DFT results

Hf2ZrSnO8 (I-42m) by r2SCAN meta-GGA => V/N 11.3 Å3/atom
YAl5N6 (R32, no. 155), fixed ScAl5N6 cell by DFT (PBE) (remark: without LO-TO splitting) => highest-frequency Γ mode without LO–TO splitting 816 cm-1